Simulation summary

With PET-MAD-S 1.6 (machine-learned potential), we obtain for CsK2BiF6 (space group R3) an elastic tensor component C44 of 7.10 GPa, a ν_H of 0.362, a longitudinal acoustic velocity (polycrystalline average) of 3.001 km s⁻¹, a transverse wave speed c_T in a polycrystalline solid of 1.395 km s⁻¹ and a θ_D from elastic constants of 167.4 K.
Calculations on Mo2Ti3Mn (space group R-3m) with DFT (PBEsol) yield a V/N of 15 Å^3/atom.
Calculations on InRhSc4 (space group No. 123) (lattice parameters set to Hf4RhIn values) with r2SCAN meta-GGA yield an average nearest-neighbor distance of 2.910 angstrom and a mean first-shell distance at the Sc site of 3.121 angstrom.
Calculations on ZnSnSb2 (zinc tin antimonide) (space group No. 122) (+1.2% biaxial strain parallel to (001)) with PET-OMAD-S (machine-learned potential) yield an E_strained − E_unstrained of 1.576 meV atom⁻¹ and an average of the two in-plane principal stresses (tension taken as positive) of 0.671 GPa.
Calculations on Au7Sn (space group No. 225) (lattice parameters set to Pt7Sn values) with HSE06 hybrid DFT yield a calculated energy band gap of 0.0 eV.
Calculations on Hg7Se6Te (space group R3m) (at 0.5 GPa) with HSE12 yield a calculated energy band gap of 0.0 eV.
With HSE06 hybrid DFT, we obtain for CuAgGeS2Te (space group P1) a calculated energy band gap of 1.2 eV.
Calculations on Nb4N3 (space group Cmmm) with PET-OMAD-S (machine-learned potential) yield a VRH shear modulus G of 114.1 GPa, a modulus of elasticity (Hill average) of 301.8 GPa, a ν_H of 0.322, a longitudinal acoustic velocity (polycrystalline average) of 7.177 km s⁻¹, a transverse wave speed c_T in a polycrystalline solid of 3.677 km s⁻¹ and a θ_D from elastic constants of 541.3 K.